Computed values

With EAM (force field), we obtain for the (11-20) face of trigonal WMo2 (P-3m1) (d_slab = 6.7 Å) a surface energy γ of 2.31 J m-2.
Calculations on a neutral missing arsenic atom in tetragonal CuMnAs (P4/nmm) (supercell of 24 atoms) with PBE yield an average outward relaxation of the first-neighbor shell around the defect of -0.106 Å and a maximum host-atom displacement of 0.294 Å.
With PBEsol, we obtain for a neutral missing gallium atom in rhombohedral ScIn2GaO6 (R3) (supercell of 40 atoms) a calculated max. energy gap near EF of 2.363 eV and a calculated E_LUMO − E_HOMO of 0.000 eV.
With r2SCAN+D3(BJ), we obtain for a sheet of Cd4IBr5Cl2 (remark: doubtful) an E_vac − E_CBM of 3.56 eV.
With PBE+D3(BJ), we obtain for antimony at the molybdenum position in trigonal MoSSe (P-3m1) ((0001) biaxial strain ε∥ = -3% (ordered-cell indexing), 1 of 8 sublattice sites) (remark: doubtful) a net μ_spin per cell of 0.250 μB and a largest single-site spin moment (m_max) of 0.041 μB.
Calculations on orthorhombic NbMnB2 (Amm2) with PET-OMat-S (machine-learned potential) yield a V/N of 10.1 Å³ per atom.
Calculations on Zn substituting for Al (next to 8 Al, 3 Mo and 1 Ti) in TiMoAl6 (C2/m) (1 in 18) with PET-OMAD-S (machine-learned potential) yield an energy of substitution of 0.05 eV.
With r2SCAN, we obtain for La6Ag2SiGeS14 (P3) a V/N of 23.2 Å³ per atom.